We ran r2SCAN+rVV10 on orthorhombic LaNiSi (Cmce) and found that its computed bandgap energy is 0.0 eV. Experiment gives LaNiSi (I41md) a band gap of 0 eV (a metal, no gap).